Within SevenNet-l3i5 (machine-learned potential), a neutral Ag vacancy in LaAu2AgAl2 (P-3m1) (24-atom cell, from the pure elements) is found to have a formation energy E_f of 0.58 eV. Within LDA, the neutral aluminum vacancy in AgCuAl6 (#225) (32-site supercell, all Δμ = 0 relative to the elemental phases) (remark: doubtful: it includes the strain energy of another functional's geometry) is found to have a formation energy E_f of 0.46 eV. The neutral carbon vacancy (site 1 of 6) in Ta3Nb2TiC6 (#1) (24-site supercell, all Δμ = 0 relative to the elemental phases) was studied in PET-MAD-S 1.6 (machine-learned potential), where its formation energy E_f equals 0.68 eV. Within MACE-MPA-0 (machine-learned potential), the neutral aluminum vacancy in ordered In0.5Al0.5As0.25Sb0.75 (#115) (32-site supercell, all Δμ = 0 relative to the elemental phases) is found to have a formation energy E_f of 1.75 eV. Within OFR2, the neutral silicon vacancy (site 1 of 3) in VRu4Si3 (#123) (32-site supercell, all Δμ = 0 relative to the elemental phases) (remark: doubtful: it includes the strain energy of another functional's geometry) is found to have a formation energy E_f of 0.24 eV. Within HSE06, the neutral iridium vacancy (site 1 of 3) in La2Ir4CuSi3 (#115) (30-site supercell, all Δμ = 0 relative to the elemental phases) (remark: doubtful: it includes the strain energy of another functional's geometry) is found to have a formation energy E_f of 3.21 eV. Within LDA, the neutral molybdenum vacancy in TaMo2SnS8 (#187) (36-site supercell, all Δμ = 0 relative to the elemental phases) (remark: doubtful: it includes the strain energy of another functional's geometry) is found to have a formation energy E_f of 5.83 eV. Neutral gold on the palladium site (next to 10 Au and 2 Pd) in Pd3Au7 (#12) (Au-rich case, periodic cell with 30 atoms) was studied in r2SCAN, where its formation energy E_f equals -0.14 eV. Neutral iron on the copper site in CuFeCl3Br (#1) (24-site supercell, all Δμ = 0 relative to the elemental phases) was studied in PBEsol, where its formation energy E_f equals 0.41 eV. Within PBEsol, neutral lanthanum on the calcium site in BaCa2LaAg4 (#166) (32-site supercell, all Δμ = 0 relative to the elemental phases) is found to have a formation energy E_f of 0.27 eV. A neutral native silicon interstitial in ordered Ge0.125Si0.875 (#12) (Ge-rich case, periodic cell with 48 atoms) was studied in vdW-DF3-opt2 (remark: doubtful: it includes the strain energy of another functional's geometry), where its formation energy E_f equals 3.72 eV. Within r²SCAN+rVV10, a neutral Ni vacancy (next to 2 Ni, 4 V and 6 Zr) in ZrVNi (Amm2) (36-atom cell, from the pure elements) is found to have a formation energy E_f of 3.09 eV. Within MACE-MPA-0 (machine-learned potential), a neutral Ti vacancy (17-fold site) in Ti5Si3N (P63/mcm) (36-atom cell, from the pure elements) is found to have a formation energy E_f of 3.47 eV. Within MACE-MPA-0 (machine-learned potential), the neutral copper vacancy (7-fold site) in Ca3Cu7Ga2 (#12) (36-site supercell, all Δμ = 0 relative to the elemental phases) is found to have a formation energy E_f of 0.73 eV. Within N12, a neutral In vacancy (next to 4 Sb) in In3Al2AsSb4 (C2) (30-atom cell, from the pure elements) (remark: doubtful: it includes the strain energy of another functional's geometry) is found to have a formation energy E_f of 2.50 eV. The neutral oxygen vacancy in Cs2TeO2F4 (#12) (36-site supercell, all Δμ = 0 relative to the elemental phases) was studied in HSE06 (remark: doubtful: it includes the strain energy of another functional's geometry), where its formation energy E_f equals 0.64 eV. Within HSE06, a neutral Pd vacancy (next to 12 Pd) in Pd7Te (Fm-3m) (32-atom cell, Te-rich) (remark: doubtful: it includes the strain energy of another functional's geometry) is found to have a formation energy E_f of 1.00 eV. Within r²SCAN+rVV10, a neutral interstitial oxygen atom in GaB2P3 (#8) (24-site supercell, all Δμ = 0 relative to the elemental phases) is found to have a formation energy E_f of -1.72 eV. Within PET-MAD-S 1.6 (machine-learned potential), neutral antimony on the indium site (site 2 of 4) in ordered InP0.5Sb0.5 (#1) (32-site supercell, all Δμ = 0 relative to the elemental phases) is found to have a formation energy E_f of 1.65 eV. Within LDA, the neutral titanium vacancy (site 3 of 3) in NaTi5Se8 (#12) (28-site supercell, all Δμ = 0 relative to the elemental phases) (remark: doubtful: it includes the strain energy of another functional's geometry) is found to have a formation energy E_f of 2.64 eV. The neutral oxygen vacancy (site 7 of 8) in zeta-V2O5 (#12) (O-rich case, periodic cell with 42 atoms) was studied in WC (remark: doubtful: it includes the strain energy of another functional's geometry), where its formation energy E_f equals 2.18 eV. Neutral copper on the calcium site in Ca2Cu3NiAs4 (#115) (30-site supercell, all Δμ = 0 relative to the elemental phases) was studied in PBEsol, where its formation energy E_f equals 3.69 eV. The neutral indium vacancy (site 2 of 2) in ordered In0.75Ga0.25Sb (#5) (24-site supercell, all Δμ = 0 relative to the elemental phases) was studied in r²SCAN+SOC (remark: doubtful: it includes the strain energy of another functional's geometry), where its formation energy E_f equals 0.70 eV. Neutral chromium on the vanadium site (8-fold site) in V4CrFe3 (#123) (32-site supercell, all Δμ = 0 relative to the elemental phases) was studied in r²SCAN+rVV10 (remark: doubtful: it includes the strain energy of another functional's geometry), where its formation energy E_f equals 0.63 eV.